Calculated properties

Task: estimate the DFT (r2SCAN) result for a Zn atom (bonded to 5 O; to 4 O without the defect; 3.83 Å from the defect) at an O vacancy holding two H (charge 0; as two H on metals; the missing O was bonded to 3 In and 1 Zn; nearest metals In at 2.1 Å, In at 2.3 Å, Zn at 2.3 Å, In at 2.4 Å and Zn at 2.9 Å) in amorphous InGaZnO4 (remark: such values missed their lab check; a learned potential made the glass; includes a lasting rearrangement of the glass).
Answer: quadrupole coupling C_Q of ⁶⁷Zn -23.0 MHz and field-gradient asymmetry η 0.58